Computed values

Q: What does r²SCAN+D4 give for a (10-12) slab of hexagonal Pt6SbAsTe2 (space group P-6m2)?
A: The surface energy σ is 0.88 J/m^2.

Task: estimate the r²SCAN+rVV10 result for a (010) slab of monoclinic ordered Sb2Se2.5S0.5 (space group P21).
Answer: surface energy σ 0.20 J/m^2

Q: What does strained cells' stresses (r²SCAN) give for Th3P4-type Th3As4 (temperature: 600, bands: hse06, carriers: electrons, doping: 19)?
A: The longitudinal elastic stiffness given to AMSET is 175 GPa.

Task: estimate the r2SCAN result for tetragonal MgAs2 (space group I4122).
Answer: formation energy from the elements -0.43 eV atom⁻¹

Task: estimate the r2SCAN result for tetragonal Al17P6 (space group P-4m2) (spin-orbit: if heavy).
Answer: r2SCAN square-wire resistivity ρ (w = 8 nm, T = 300 K, any SOC correction included) 29.3 μΩ cm and density × phonon-limited electrical resistivity at room temperature 57.8 μΩ cm g/cm³

Task: estimate the r2SCAN result for cubic NbRuSn (space group F-43m).
Answer: ω_log (r2SCAN) 12.5 meV, r2SCAN London penetration depth λL in the clean limit 71 nm, coherence length ξ of the defect-free superconductor calculated with the r2SCAN functional 8 nm, superconducting gap variation over the Fermi surface (r2SCAN) 11 % and λ⟨ω²⟩ (r2SCAN) 368 meV²

Task: estimate the Boltzmann equation in the hybrid HSE06 result for tetragonal Zn4H2SCl4 (space group I-4) (temperature: 300).
Answer: Tr(κph)/3 at room temperature at the HSE06 level 0.64 W/(m K), lattice thermal conductivity along the least conductive direction at room temperature (BTE, HSE06) 0.40 W/(m K), ratio of maximum to minimum directional lattice thermal conductivity at room temperature from the Boltzmann transport equation with HSE06 1.95, mean relative phonon linewidth at room temperature (BTE, HSE06) 6.73 % and proportion of lattice thermal conductivity due to interband phonon tunnelling at room temperature (Boltzmann transport, HSE06) 28.21 %

Task: estimate the r2SCAN result for monoclinic Na4NbO4 (space group P2/c).
Answer: minimum plasma energy over polarizations 0.02 eV, ratio of the second-largest to the largest principal plasma energy 0.96, α_sol (flat surface) 69 %, visible light transmission (VLT) at 10 nm film thickness 93 %, Q_LSP (−ε′/ε″) at 633 nm 0.00 and power reflection coefficient at 633 nm 6 %

Q: What does r²SCAN+U give for cubic CsTlNi2Mo3O12 (space group P213)?
A: The volume per atom is 16.1 Å³/atom.

Q: What does r²SCAN+U give for NiIn2O4 (space group P4122)?
A: The net magnetic moment μ is 0.00 μ_B/atom.

Q: What does r2SCAN give for orthorhombic Sc3C4 (space group Cmcm) (spin-orbit: if heavy)?
A: The electron-phonon-coupling-weighted log-average phonon energy is 38.3 meV and the λ⟨ω²⟩ (r2SCAN, with any SOC correction) is 789 meV².

Q: What does r2SCAN give for a (100) slab of orthorhombic HgZn2Te3 (space group Cmc21)?
A: The surface energy σ is 0.20 J/m^2.

Task: estimate the r2SCAN result for tetragonal cesium hydrosulfide (space group I4/m).
Answer: calculated Eg (direct) 3.89 eV

Q: What does G0W0 from HSE06 (with r²SCAN's spin-orbit coupling added) give for monoclinic Li5SbO5 (space group C2/m) (start: HSE06)?
A: The minimum direct G0W0 band gap with spin-orbit coupling (HSE06 starting point) is 6.91 eV and the G0W0+SOC offset of the lowest direct gap above the band gap (HSE06 starting point) is 0.38 eV.

Q: What does r²SCAN+rVV10 give for Sc2Cd2O (space group Fd-3m)?
A: The ν_NQR of the highest-frequency ⁴⁵Sc line is 12.86 MHz.

Task: estimate the r2SCAN result for orthorhombic RaAg2GeO4 (space group I222) (carriers: holes, per-atom: 0.1).
Answer: r2SCAN superconducting transition temperature at a doping of 0.1 holes per atom 0.0 K, Tc (anisotropic, r2SCAN, 0.1 holes/atom) 0.0 K, EPC constant λ at a p-type doping level of 0.1 holes/atom (r2SCAN) 0.29 and ω_log (r2SCAN, 0.1 holes/atom) 13.1 meV